Computed values

| formula | symmetry | functional | result |
|---|---|---|---|
| D022 NbAl3 | I4/mmm | WC | volume 15.7 Å³/atom |
| CsAlS2 | No. 40 | DFT (r2SCAN) | computed band gap 3.81 eV |